When InPd6Te [P4/mmm] (+2% uniaxial strain along [110], other dimensions held) is calculated with HSE06, the near-Fermi-level density of states (DOS, window half-width ≈ 0.2 eV) is 0.309 states/eV per atom, the elastic strain energy is 4.138 meV/atom and the uniaxial stress σ (positive in tension) is 3.974 GPa.